At the HISS level, SiH$_2$Br$_2$ (space group C2/c) (under 2 GPa) shows a conduction-band effective mass of 0.61 mₑ.

According to HSE06, Mg$_2$BeCd$_3$Se$_6$ (space group P3m1) has a conduction-band effective mass of 0.17 mₑ.

According to r2SCAN, BaAgPO$_4$ (space group I$\bar{4}$) has a conduction-band effective mass of 0.56 mₑ.

In the lab, Nb2O5 (α) shows an electron mass of 4 m_e (oxygen-deficient, n-type, Seebeck effect). According to r2SCAN+rVV10, niobium pentoxide (Nb$_2$O$_5$) (space group Pmma) has a conduction-band effective mass of 0.55 mₑ.